Calculated properties

formula; space group; system; method; isotropic HFCC for ¹³C [MHz]; ¹³C anisotropic hyperfine parameter b (A∥ = a + 2b) [MHz]; spin density integrated over the atom's Voronoi cell [electrons]
diamond (C); -; point defect Li_{C}, charge 0, spin 3/2, about C3v symmetry, nucleus: C with 4 C at 1.53 to 1.55 Å, 2.33 Å from the atom with the most spin, mean of 3 alike; PBEsol on HSE06 geometries; 9.55; 1.98; 0.044
3C-SiC; F-43m; Ga on Si's site, 3C polytype, charge 0, spin 1/2, about C3v symmetry, nucleus: C with 3 Si at 1.86 Å and 1 Ga at 2.11 Å, with the most spin; DD-PBE0 on HSE06 geometries; 20.2; 26.7; 0.273